α-quartz SiO$_2$ (P3$_2$21, trigonal), C-on-Si substitution adjacent to a H interstitial defect, spin-1/2 center with charge 0 and roughly C1 symmetry
functional: DD-PBE0 on HSE06 geometries
remark: this charge is never the stable one
total carbon spin population: 0.69 electrons
total hydrogen spin population: 0.00 electrons
total oxygen spin population: 0.28 electrons
total silicon spin population: 0.02 electrons

amorphous HfO$_2$ with 6.7 OH/nm², reaction O-H* + Hf(MeCp)2Me2 → O-Hf(MeCp)2Me* + CH4 (Hf(MeCp)2Me2 = dimethylbis(methylcyclopentadienyl)hafnium) at a full inhibitor layer of aniline (bound by aniline + OH* → C6H6N* + H2O; 4.2 per nm²), in-plane cell area 1.19 nm², pressure of the gas 10 Pa
functional: transition-state theory on rev-vdW-DF2//r²SCAN+rVV10
remark: not checked against measurements; crowded by its periodic images; from a constrained structure, not a true saddle; one patch of a glass that a learned potential made; the final products' energy is unknown; with estimated vibrations
log10 of the net rate per site in s⁻¹ at 150 °C, ignoring competing reactions: -58.0
log10 of the net rate per site in s⁻¹ at 250 °C, ignoring competing reactions: -47.5
log10 of the net rate per site in s⁻¹ at 350 °C, ignoring competing reactions: -40.4

heavily doped β-Ga$_2$O$_3$ (C2/m) in which Ta occupies 2.5% of the Ga positions (N_Ta = 9.5×10²⁰ cm⁻³), ordered array of neutral impurities, 6 nearest-neighbor O, pure host's r2SCAN lattice, spin-orbit coupling neglected
functional: TASK on r²SCAN geometries
remark: not checked against measurements; one dopant per cell can't show mixed charge states
number of conduction-band electrons per donor: 1

Ni at the coincidence interface of Cu(111) with cubic (3C) SiC(111) terminated by Si, one solute atom per 0.72 nm², with SiC strained -1.4% and -1.4% to fit a 13:9 surface-cell match at 13.9° rotation
functional: DFT (r2SCAN)
remark: not checked against measurements; an idealized interface, with no sites tried inside the SiC; the conductor would break within itself first; includes a transfer of charge that parted faces wouldn't have
free-surface segregation energy of a solute from a substitutional site in bulk Cu to the SiC fracture surface (negative if bound): 0.22 eV

Si (Fd-3m, cubic), ordered alloy with boron at a site fraction x = 1/8 on the silicon sublattice, cell formula Si$_7$B, SG P-43m, charge 0
functional: DFT-PBEsol
average lattice constant a (per host unit cell): 5.231 Å

gaseous BeF2, name: beryllium difluoride
functional: ωB97M-V//ωB97X-D3(BJ)
energy change on structural relaxation of the cation after vertical ionization: -0.28 eV

O vacancy near the interface of m-HfO$_2$(001) on a-SiO$_2$, 3.4 Å from interface 1 on the m-HfO$_2$ side, 3-fold Hf-coordinated site
functional: HISS
remark: one site in one model; the same calculation in HSE06 missed its lab check
effective Hubbard correlation energy U of the defect at charge -1: -0.24 eV

OCHNCH(O)CO adsorbed on Cu(111)
functional: r²SCAN+rVV10//rev-vdW-DF2
remark: the same calculation in rev-vdW-DF2 missed its lab check; some starts fell apart, so it may be short-lived
formation energy w.r.t. H$_2$O(g) + CH$_4$(g) + NH$_3$(g) + H$_2$(g): 6.40 eV

Nb/1T-PtSe$_2$ monolayer with one upper-face Se monovacancy (one Nb atom, no substrate)
functional: rev-vdW-DF2 on r²SCAN+rVV10 geometries
remark: the same calculation in r2SCAN+rVV10 missed its lab check; a lower state that displaces an atom of the sheet isn't counted
maximum binding energy over all sites, relative to the free atom (positive = bound): 6.49 eV

amorphous InGaZnO$_4$ with a low mass density of 5.24 g cm⁻³, Zn atom (bonded to 4 O; 3.30 Å from the defect) at an O vacancy holding one H (charge -1; as H on metal; the missing O was bonded to 2 Ga and 1 Zn; nearest metals Ga at 1.7 Å, Ga at 1.8 Å, Zn at 3.1 Å, Zn at 3.3 Å and In at 3.4 Å)
functional: LAK on r²SCAN geometries
remark: such values missed their lab check; a learned potential made the glass; metals trap two of the electrons, and in HSE06 such forms are almost never as stable as charge +1
electric quadrupole interaction constant C_Q(⁶⁷Zn): 24.3 MHz

gaseous SiOI2, name: diiodooxosilicon
functional: r²SCAN-D4//ωB97X-D3(BJ)
adiabatic IE: 9.63 eV

CrB-type PdZr, r2SCAN-relaxed structure, a < c < b
functional: DFT (r2SCAN)
remark: the lattice has imaginary phonons at 295 K in one or more functionals
ρλ along the a axis at constant λ: 14.7 ×10⁻¹⁶ Ω m²
resistivity–mean free path product for transport along b, constant-λ approximation: 18.4 ×10⁻¹⁶ Ω m²
(ρ₀λ)_c, constant mean free path: 21.7 ×10⁻¹⁶ Ω m²
ratio λ/⟨σ⟩ of mean free path to direction-averaged conductivity (constant λ): 17.8 ×10⁻¹⁶ Ω m²

SiC (P63mc), B on C's site at the C core of the basal 90° Shockley partial, 4H polytype, Burgers vector 1/3⟨1-100⟩, line along ⟨11-20⟩, glide plane (0001), core structure: glide set, with the single-period reconstruction, one defect per 12.3 Å of line
functional: HSE06 on r²SCAN geometries
remark: the same calculation in r2SCAN missed its lab check in Si
binding energy to the dislocation in charge state -1 (positive = attractive): 1.09 eV
binding energy to the dislocation in charge state +1 (positive = attractive): 2.66 eV
binding energy to the dislocation in charge state 0 (positive = attractive): 1.91 eV

gas-phase reaction GeH2(NH2Me) → GeH2 + MeNH2
functional: a collision-limit estimate on ωB97M-V//PBE0-D3(BJ)
remark: not checked against measurements
maximum possible log10 k∞ at 200 °C, k∞ in s⁻¹: 5.6
maximum possible log10 k∞ at 300 °C, k∞ in s⁻¹: 7.6
maximum possible log10 k∞ at 400 °C, k∞ in s⁻¹: 9.0

wurtzite AlN alloyed with Lu at 33.3% of the cation sites, (0001) layer, +2% biaxial strain, one quasi-random Al$_{32}$Lu$_{16}$N$_{48}$ structure, lowest polarization-inversion path found with no constraint on the path, 48 formula units
functional: r²SCAN+rVV10
transition-state volume per cation: 24.88 Å^3
c/a ratio in the transition-state geometry: 1.491
calculated energy band gap (at the transition state): 2.98 eV

reaction Si2H6* → SiH3SiH2* + H* on Si-terminated CoSi2(111) precovered with 5.4 SiCl per nm², simulation cell of 1.12 nm² in the surface plane
functional: optB88-vdW//rev-vdW-DF2
remark: the same calculation in rev-vdW-DF2 missed its lab check on clean surfaces' barriers; the clean surface's value is doubtful; it binds differently on the clean surface
TS energy shift, covered minus clean surface, gas-referenced: 0.59 eV

reaction HfCl$_4$(g) + Si$_2$H$_6$(g) → Hf(SiH$_3$)Cl$_3$(g) + SiH$_3$Cl(g)
functional: transition-state theory with Eckart tunneling on ωB97M-V//ωB97X-D3(BJ)
remark: not checked against measurements
high-pressure-limit log₁₀(reaction efficiency per collision) at 100 °C: -26.7
high-pressure-limit log₁₀(reaction efficiency per collision) at 200 °C: -22.1
high-pressure-limit log₁₀(reaction efficiency per collision) at 300 °C: -19.1
high-pressure-limit log₁₀(reaction efficiency per collision) at 400 °C: -16.9

Mo(110) with half a monolayer of O adsorbed at three-fold hollows in a (2×1) pattern, surface Mo atom (bonded to 2 O and 10 Mo, and to Cl of the adsorbate; 1.1 Å below the adsorbate-free surface's top heavy atom) beside reacted SiH2Cl2 (split into ClH2Si (on O) and Cl (on Mo)), adsorption density 0.89 nm⁻²
functional: r²SCAN ΔSCF on r²SCAN+rVV10 geometries
remark: its lab check passed, but had no case like this; other products may be lower
Mo 3d5/2 binding energy (referenced to the Fermi level, calibrated to one measured line): 228.31 eV
ΔBE(Mo 3d5/2) vs. the substrate peak: 0.41 eV
initial-state contribution to the Mo 3d5/2 core-level shift relative to the substrate peak: 0.55 eV
Mo 3d5/2 final-state shift vs. the substrate line: -0.14 eV

BP (F-43m, cubic), slip by 1/2[1-10] on the (110) plane
functional: DFT (r2SCAN)
remark: not checked against measurements
γ$_{us}$ (normal relaxation only): 4947 mJ/m²
normalised shear displacement at the peak of the γ-line, out-of-plane relaxation only: 0.5
maximum restoring stress, relaxation along the plane normal only: 50.61 GPa

cyclo[C(C)CCHCHCH] adsorbed on Al/Sc-terminated Al3Sc(111)
functional: rev-vdW-DF2
shortest C–Al bond length between adsorbate and surface: 1.95 Å
shortest C–Sc bond length between adsorbate and surface: 2.19 Å
longest C-C bond length in the adsorbate: 1.49 Å
d_C–H of the adsorbed species: 1.09 Å

Si$_{32}$P$_4$O$_{74}$ supercell representing PSG with Si/P = 8, reaction Si-O + NH3 → Si-NH2 + H-O of one molecule with one Si-O bond, for one representative 1.62 Å Si–O bond, attacked Si coordinated by 4 O, leaving O by 2 Si, Si–O–Si angle 131°
functional: transition-state theory on r²SCAN+rVV10
remark: not checked against measurements; the glass is a bond-switching model; no tunnelling or back reaction
log10(A/s⁻¹) at 25 °C (ZPE term included in A): 11.8
log₁₀ of the elementary-step rate constant in s⁻¹ once the molecule has reached the bond, at 400 °C: -2.7
log10 of the rate in s⁻¹, normalized per bond, at the equilibrium gas loading for 1 bar and 400 °C: -8.1
log10(A/s⁻¹) at 400 °C (ZPE term included in A): 11.4
log₁₀ of the elementary-step rate constant in s⁻¹ once the molecule has reached the bond, at 900 °C: 3.2
log10 of the rate in s⁻¹, normalized per bond, at the equilibrium gas loading for 1 bar and 900 °C: -2.8

Lu-Pd compound Lu$_3$Pd$_4$ (R-3, rhombohedral), r²SCAN geometry
functional: DFT-PBEsol
⟨v$_F$⟩: 4.89 ×10⁵ m/s

H-terminated GaN(0001) apart from the reaction site, reaction NH3(g) + CH3* → NH2* + CH4(g) (exchange with a surface group; the molecule's H atom bonds to the surface group's C atom, and the rest of the molecule stays on the surface) at a surface Ga atom, 3/4 ML H, with an H-terminated Ga neighbour, 1.05 nm² supercell
functional: transition-state theory on RPBE//r²SCAN+rVV10
remark: not checked against measurements
log10 of the rate in s⁻¹ per unoccupied site for gas-phase reactant at 1 Torr crossing the barrier at 700 °C: -0.1
log10 of the rate in s⁻¹ per unoccupied site for gas-phase reactant at 1 Torr crossing the barrier at 900 °C: 0.3
log10 of the rate in s⁻¹ per unoccupied site for gas-phase reactant at 1 Torr crossing the barrier at 1100 °C: 0.6
log10[k(700 °C)/s⁻¹], starting from the adsorbed state: 6.0
log10[k(900 °C)/s⁻¹], starting from the adsorbed state: 7.2
log10[k(1100 °C)/s⁻¹], starting from the adsorbed state: 8.1

amorphous In-Ga oxide (In:Ga = 1:1), O atom (bonded to 2 In and 1 Ga; 2.81 Å from the defect) at interstitial H (charge -1; as H on metal; nearest metals Ga at 1.6 Å, In at 1.8 Å, Ga at 3.3 Å, In at 3.3 Å and In at 3.5 Å)
functional: LAK on r²SCAN geometries
remark: such values missed their lab check; a learned potential made the glass; usually not the lowest form at this charge; includes a lasting rearrangement of the glass
oxygen-17 quadrupolar coupling C_Q: 4.10 MHz